First-principles data

crystal, system, functional, remark, result
reaction Ru(EtCp)(dmpd)* + H* → Ru(dmpd)* + EtCpH* on Ru(0001) precovered with 5.0 H per nm², "1.59 nm² cell, EtCpH: 1-ethylcyclopentadiene, dmpd: 2,4-dimethylpentadienyl", harmonic transition-state theory on optB88-vdW//rev-vdW-DF2, "the same calculation in rev-vdW-DF2 missed its lab check on clean surfaces' barriers; the search may have missed a lower arrangement of the layer; the path may rise further; only an estimate, as no saddle converged; may be too fast, as any rise to the separated fragments isn't counted", "log10 of the forward rate constant in s⁻¹ (200 °C, per site at unit coverages) 2.1; log10 of the forward rate constant in s⁻¹ (300 °C, per site at unit coverages) 4.0; log10 of the forward rate constant in s⁻¹ (400 °C, per site at unit coverages) 5.3"
CH3NH* → CH3N* + H* on Mo(321), -, harmonic transition-state theory on rev-vdW-DF2, this method missed its lab check on barriers, "log10 of the forward rate constant in s⁻¹ (200 °C) 4.8; log10 of the forward rate constant in s⁻¹ (300 °C) 6.3; log10 of the forward rate constant in s⁻¹ (400 °C) 7.3; log10 of the backward rate constant in s⁻¹ (300 °C, per site at unit coverages) 0.4"
elementary step CCH2CH2C* → 2CH2C* on the Ir(111) surface, -, harmonic transition-state theory on rev-vdW-DF2, this method missed its lab check on barriers, "log10 of the forward rate constant in s⁻¹ (200 °C) -1.3; log10 of the forward rate constant in s⁻¹ (300 °C) 1.5; log10 of the forward rate constant in s⁻¹ (400 °C) 3.4; log10 of the backward rate constant in s⁻¹ (300 °C, per site at unit coverages) 1.4"
the reaction CH2CH(CH2)O* + O* → CH2CH(CH)O* + OH* on Rh(211), -, harmonic transition-state theory on rev-vdW-DF2, this method missed its lab check on barriers, "log10 of the forward rate constant in s⁻¹ (200 °C, per site at unit coverages) 2.0; log10 of the forward rate constant in s⁻¹ (300 °C, per site at unit coverages) 3.9; log10 of the forward rate constant in s⁻¹ (400 °C, per site at unit coverages) 5.3; log10 of the backward rate constant in s⁻¹ (300 °C, per site at unit coverages) -0.4"